Task: estimate the GW (G0W0@r²SCAN) result for orthorhombic Sc$_2$Se$_2$Te (space group Immm).
Answer: calculated bandgap energy 1.6 eV